Computed values

Task: estimate the HSE06 result for the (010) surface of Sc2VC2 in C2/c (4.8 Å film).
Answer: work function 3.07 eV